DFT results

La₂Pd₃Zn₄Sn (No. 115) by r2SCAN → unscreened plasma energy of the conduction electrons 3.98 eV, lowest bare plasma energy over all polarisations 2.29 eV, position of the lowest plasmon resonance 12.43 eV, −Re(ε)/Im(ε) at a wavelength of 633 nm 0.41, total solar absorptance of an opaque surface 37 %, fraction of daylight transmitted by a 10-nm-thick film 29 %